Within ωB97X-D3(BJ), gaseous FeF(CO)2⁺ (quintet, cation of: dicarbonylfluoroiron) is found to have a Fe–F distance of 1.726 Å, a distance from the iron centre to a ligand carbon atom of 2.142 Å, a C-Fe-C bond angle of 129 degrees, a smallest carbon–iron–fluorine angle of 115 degrees and a maximum bond angle θ(C-Fe-F) of 116 degrees.